We ran transition-state theory on rev-vdW-DF2//r2SCAN+rVV10 on the reaction CHO2* + H2 → HCOOH + H* at a full inhibitor layer of HCOOH (bound by HCOOH + NH2* → CHO2* + NH3; 4.3 per nm²) on amorphous Si3N4 film surface with NH2 and NH site densities of 4.3 and 4.3 nm⁻², respectively (in-plane cell area 1.16 nm², pressure of the gas 10 Pa) (remark: r2SCAN+rVV10 missed its lab check on layers' densities and losses; its edge-sharing tetrahedra may be unusually reactive; one patch of a glass that a learned potential made; the loss may only thin the layer; the slab has a lower form) and found that its log10 of the net rate per site in s⁻¹, ignoring competing reactions (150 °C) is -20.2, its log10 of the net rate per site in s⁻¹, ignoring competing reactions (250 °C) is -15.9, its log10 of the net rate per site in s⁻¹, ignoring competing reactions (350 °C) is -13.0 and its log10 of the net rate per site in s⁻¹, ignoring competing reactions (450 °C) is -10.9.